Computed values

An O atom (neighbours Zn at 1.98 Å (which has 4 O), In at 2.08 Å (5 O), In at 2.13 Å (4 O), Ga at 2.32 Å (4 O); 2.23 Å from the defect) at an O vacancy (charge 0; the missing O was bonded to 1 In, 2 Ga and 1 Zn; nearest metals Ga at 1.5 Å, Ga at 1.7 Å, Zn at 2.2 Å, In at 2.4 Å and Ga at 3.5 Å) in InGaZnO₄ (amorphous) (convolved with a 1 eV broadening function, energies calibrated on the observed peak of ZnO) was studied in r2SCAN with half a core hole (remark: not checked against measurements; a learned potential made the glass), where its peak cross-section of the O K-edge absorption (1st of 4 peaks) equals 1.16 Mb, its peak cross-section of the O K-edge absorption (2nd of 4 peaks) equals 0.76 Mb, its peak cross-section of the O K-edge absorption (3rd of 4 peaks) equals 0.88 Mb and its peak cross-section of the O K-edge absorption (4th of 4 peaks) equals 0.72 Mb.